Within r²SCAN+rVV10, cubic Y$_2$MnTe$_4$ [Fd$\bar{3}$m] (at 300 kelvin) is found to have a median MFP of heat-carrying phonons of 73 nm, a v$_{median}$ of heat-carrying phonons of 1.6 km s⁻¹ and a τ$_{median}$ of heat-conducting phonons of 46 ps.